[DFT (r2SCAN)] Au2MoO6 [P42/mnm], (102) surface (remark: perhaps lowered by a distortion): E_surf = 0.07 J m-2
[r2SCAN+rVV10] Ti2VTeSe4 [P-1, triclinic]: theoretical energy band gap = 0.00 eV
[DFT (r2SCAN)] vanadium oxide (VO) [C2/m, monoclinic], (201) facet: workfunction = 3.48 eV
[r2SCAN+rVV10] silver zirconium niobium sulfide (Ag3ZrNbS5) [P4mm, tetragonal]: formation energy = -0.71 eV/atom
[DFT (r2SCAN)] Y2FeC [C2/m] (remark: the magnetic order is undecided): net magnetization = 0.50 Bohr magnetons per atom
[DFT (r2SCAN)] yttrium silicide (Y8Si) [C2/m, monoclinic]: maximum atomic magnetic moment μ_max = 0.42 μB, volume magnetization μ0M = 0.00 T, Fermi-level spin polarization magnitude = 0.00 %, energy of the lowest non-ferromagnetic order relative to the ferromagnetic state = -21 meV per magnetic atom
[DFT (r2SCAN)] Nb3SiC [Cmcm, orthorhombic], (150) facet: E_surf = 2.39 J m-2
[r2SCAN+U] NaCuMnGeO4 [Pc, monoclinic] (remark: the magnetic order is undecided): maximum atomic magnetic moment μ_max = 4.05 μB, volume magnetization μ0M = 0.56 T, energy of the lowest non-ferromagnetic order relative to the ferromagnetic state = 0.0 meV per magnetic atom